crystal, space group, method, volume [Å³/atom]
Na6Ge2O7, "C2/c, no. 15", r2SCAN meta-GGA, 13.6
K2MnIO6, "I4/mmm, no. 139", r2SCAN meta-GGA, 12.3